Calculated properties

bare (101) surface of anatase TiO2, ordered monolayer of the phosphonic acid C4H11O3P (R-PO(OH)2 → RPO3H* + H*, R = butyl, H* on a surface anion), areal density 3.45 nm⁻², 2-molecule supercell by optB88-vdW on rev-vdW-DF2 geometries (remark: this kind of calculation missed its lab check; such changes were mostly too negative) => ΔWF upon coating (vacuum-level offset, band bending not included) -1.42 eV
clean (-111) surface of monoclinic HfO2, ordered monolayer of the phosphonic acid C6H6F9O3P (R-PO(OH)2 → RPO3H* + H*, R = 1H,1H,2H,2H-perfluorohexyl, H* on a surface anion), areal density 2.29 nm⁻², 1-molecule supercell by rev-vdW-DF2 (remark: this kind of calculation missed its lab check; such changes were mostly too negative; protons moved, so the layer isn't quite the equation's product) => ΔWF upon coating (vacuum-level offset, band bending not included) -0.01 eV
hydroxylated α-cristobalite SiO2(101) with 4.9 OH/nm² as single silanols, ordered monolayer of the silanetriol C6H8O3Si (O-H* + R-Si(OH)3 → O-Si(OH)2R* + H2O, R = phenyl), areal density 2.45 nm⁻², 1-molecule supercell by BEEF-vdW on rev-vdW-DF2 geometries (remark: this kind of calculation missed its lab check; such changes were mostly too negative; the silanes aren't cross-linked) => ΔWF upon coating (vacuum-level offset, band bending not included) 0.23 eV
clean copper (111) surface, ordered monolayer of the phosphonic acid C12H11O3P (R-PO(OH)2 → RPO3H* + ½ H2, R = biphenyl-4-yl), areal density 4.55 nm⁻², 2-molecule supercell by r2SCAN+rVV10 on rev-vdW-DF2 geometries (remark: this kind of calculation missed its lab check; such changes were mostly too negative) => work function shift relative to the uncoated surface -2.13 eV
bare Mo(110), ordered monolayer of the carboxylic acid C5H10O2 (R-COOH → RCOO* + ½ H2, R = butyl), 3.58 molecules per nm², 1 per cell by optB88-vdW on rev-vdW-DF2 geometries (remark: this kind of calculation missed its lab check; such changes were mostly too negative; noisy by about 0.05 eV; a carboxylate has bent over, and binds through its carbon too) => work function shift relative to the uncoated surface -0.88 eV
bare Au(111), ordered monolayer of the thiol C11H24S (R-SH → RS* + ½ H2, R = undecyl), 5.49 molecules per nm², 2 per cell by optB88-vdW on rev-vdW-DF2 geometries (remark: this kind of calculation missed its lab check; without the metal adatoms that real thiolates bind; such changes were mostly too negative; noisy by about 0.05 eV; without the herringbone reconstruction) => work function shift relative to the uncoated surface -1.46 eV
bare Ru(0001), ordered monolayer of the carboxylic acid C7H6O2 (R-COOH → RCOO* + ½ H2, R = phenyl), 3.97 molecules per nm², 2 per cell by optB88-vdW on rev-vdW-DF2 geometries (remark: this kind of calculation missed its lab check; such changes were mostly too negative; noisy by about 0.05 eV) => work function shift relative to the uncoated surface -1.62 eV
bare Ag(111), ordered monolayer of the thiol C10H5F17S (R-SH → RS* + ½ H2, R = 1H,1H,2H,2H-perfluorodecyl), 2.78 molecules per nm², 1 per cell by rev-vdW-DF2 (remark: this kind of calculation missed its lab check; without the metal adatoms that real thiolates bind; such changes were mostly too negative) => work function shift relative to the uncoated surface 0.39 eV
bare Cu2O(111) surface, ordered monolayer of the alcohol C8H18O (R-OH → RO* + H*, R = octyl, H* on a surface anion), areal density 3.23 nm⁻², 1-molecule supercell by optB88-vdW on rev-vdW-DF2 geometries (remark: this kind of calculation missed its lab check; such changes were mostly too negative; a non-stoichiometric surface may be more stable; protons moved, so the layer isn't quite the equation's product; includes a rearrangement of the surface) => ΔWF upon coating (vacuum-level offset, band bending not included) -1.91 eV
clean (001) surface of monoclinic WO3, ordered monolayer of the alcohol C12H26O (R-OH → RO* + H*, R = dodecyl, H* on a surface anion), areal density 1.84 nm⁻², 1-molecule supercell by optB88-vdW on rev-vdW-DF2 geometries (remark: this kind of calculation missed its lab check; such changes were mostly too negative; protons moved, so the layer isn't quite the equation's product) => ΔWF upon coating (vacuum-level offset, band bending not included) -1.11 eV
bare α-Al2O3(0001), ordered monolayer of the sulfonic acid C6H6O3S (R-SO3H → RSO3* + H*, R = phenyl, H* on a surface anion), 3.41 molecules per nm², 2 per cell by rev-vdW-DF2 (remark: this kind of calculation missed its lab check; such changes were mostly too negative) => ΔWF upon coating (vacuum-level offset, band bending not included) -0.59 eV
bare W(110), ordered monolayer of the phosphonic acid C4H11O3P (R-PO(OH)2 → RPO3H* + ½ H2, R = butyl), 4.04 molecules per nm², 2 per cell by r2SCAN+rVV10 on rev-vdW-DF2 geometries (remark: this kind of calculation missed its lab check; such changes were mostly too negative) => work function shift relative to the uncoated surface -3.09 eV
clean cobalt (0001) surface, ordered monolayer of the phosphonic acid C12H27O3P (R-PO(OH)2 → RPO3* + H2, R = dodecyl), areal density 3.81 nm⁻², 1-molecule supercell by optB88-vdW on rev-vdW-DF2 geometries (remark: this kind of calculation missed its lab check; such changes were mostly too negative; noisy by about 0.05 eV) => work function shift relative to the uncoated surface -0.81 eV
2×1 reconstruction of Ge(100) with one H at each end of every dimer, ordered monolayer of the alkene C14H28 (Ge-H* + R-CH=CH2 → Ge-CH2CH2R*, R = dodecyl), areal density 3.13 nm⁻², 1-molecule supercell by r2SCAN+rVV10 on rev-vdW-DF2 geometries (remark: this kind of calculation missed its lab check; such changes were mostly too negative) => ΔWF upon coating (vacuum-level offset, band bending not included) -0.68 eV
bare TiN(100) surface, ordered monolayer of the amine C6H7N (R-NH2 → RNH2*, R = phenyl), areal density 3.2 nm⁻², 2-molecule supercell by optB88-vdW on rev-vdW-DF2 geometries (remark: this kind of calculation missed its lab check; such changes were mostly too negative; noisy by about 0.05 eV) => work function shift relative to the uncoated surface -0.82 eV